{"formula": "MgZnNa4Si2Se8", "sg": "Amm2, orthorhombic", "case": "under an applied pressure of 2 GPa", "xc": "DFT-PBEsol", "remark": "doubtful", "hole mass (harmonic mean over directions) [m_e]": 0.942}
{"formula": "Ta3Co4Ge4", "sg": "Immm, orthorhombic", "xc": "DFT-PBEsol", "density of states within about 0.4 eV of the Fermi level [states/eV per atom]": 0.597}